{"formula": "Nb₃C₃Sb", "sg": "No. 160", "xc": "r2SCAN", "magnetic moment [μB per atom]": 0.00}
{"formula": "Cu₅NiMn₂", "sg": "No. 123", "xc": "r2SCAN", "largest atomic moment [μB]": 3.79, "magnetisation [T]": 0.00, "size of the spin polarisation at Fermi level [%]": 0.00, "lead of parallel spins over the best other order [meV per magnetic atom]": -27}
{"formula": "Mo₂WN₆", "sg": "No. 189", "xc": "r2SCAN", "formation energy [eV per atom]": -0.39}
{"formula": "MoLi₂Te₃", "sg": "No. 7", "xc": "r2SCAN", "density [g/cm³]": 5.32, "energy above competing phases [meV/atom]": 45, "cohesive energy [eV/atom]": 3.30}
{"formula": "Mo₂SrO₇", "sg": "No. 127", "xc": "r2SCAN", "magnetic moment [μB per atom]": 0.00}
{"formula": "WGa₂CaTe₆", "sg": "No. 1", "xc": "r2SCAN", "volume [Å³ per atom]": 33.0}
{"formula": "IrAu₃OF₄", "sg": "No. 4", "xc": "r2SCAN", "density [g/cm³]": 10.20, "cohesive energy [eV/atom]": 3.58, "states at Fermi level [per eV per atom]": 0.08}
{"formula": "Na₂TeI₆", "sg": "No. 163", "xc": "r²SCAN+rVV10", "volume [Å³ per atom]": 38.4}